ωB97X-D3(BJ) predicts that the transition state for gas-phase oxidative addition of SiH2Cl2 to CoCl2 to give Co(SiH2Cl)Cl3 (sextet path) has a Si-Cl distance (breaking bond) of 2.09 Å, a Si-Cl Mayer bond order (breaking bond) of 0.97, a Co-Si distance (forming bond) of 3.20 Å, a Co-Si Mayer bond order (forming bond) of 0.23, a Co-Cl distance (forming bond) of 2.58 Å and a Co-Cl Mayer bond order (forming bond) of 0.33.
ωB97X-D3(BJ) predicts that the product complex of the gas-phase ligand exchange MoCp2Cl2 + Si2H6 → MoHCp2Cl + SiH3SiH2Cl (singlet state) has a Si-Cl distance (bond that the reaction forms) of 2.08 Å and a Si-Cl Mayer bond order (bond that the reaction forms) of 1.05.
ωB97X-V gives the transition state of the gas-phase ligand metathesis of ReCl5 with SiH2I2 yielding ReCl4I and SiH2ClI (triplet PES) a Si-Cl distance (forming bond) of 2.33 Å and a Si-Cl Mayer bond order (forming bond) of 0.68.
ωB97X-D3(BJ) predicts that an intermediate of the gas-phase reaction HfCl4 + Si(OH)3(Si(OH)3) → Hf(Si(OH)3)Cl3 + SiCl(OH)3 (singlet, whose only reacting bonds are the old Si-Si and the new Si-Cl, off the path; second reactant: a molecular model of an oxygen vacancy, which is an Si-Si bond; surface modeled: silica) has a Si-Cl distance (bond that the reaction forms) of 2.19 Å and a Si-Cl Mayer bond order (bond that the reaction forms) of 0.92.